According to PBEsol, Si: silicon with 1 P added and 3 Si removed, in charge state +1, structure 6fa504 has an energy difference ΔE with respect to the starting configuration of -0.15 eV.